Simulation summary

NbTaSiGe [Pmmm] by PET-MAD-S 1.6 (machine-learned potential) => shear modulus (Hill average) 62.22 GPa, Young's modulus (Hill average) 165.2 GPa, Poisson's ratio (Hill average) 0.327, longitudinal speed of sound in a polycrystal 5.056 km/s, transverse speed of sound in a polycrystal 2.562 km/s, elastic Debye temperature 336.5 K
Pb2HfTiO6 [Pmm2], biaxial ε∥ = -1%, (100) plane by SevenNet-0+D3(BJ) (machine-learned potential) => volume 13 Å³/atom
As2Se3 [C2/m], lattice fixed to that of As2Te3 by rVV10 (remark: without LO-TO splitting) => top optical phonon 228 cm-1
SnO2 [P6222] by PBE+U => theoretical band gap 1.8 eV; vs measured: SnO2 (P42/mnm): band gap 3.5 eV (approximate)